Sm2Ir2Al intermetallic (Immm, No. 71)
functional: PBEsol
energy to promote an f electron to empty band states (Hubbard-I limit): 5.0 eV

Tm2Ni2Cd3 (Cmmm)
functional: PBEsol
energy to promote an f electron to empty band states (Hubbard-I limit): 4.5 eV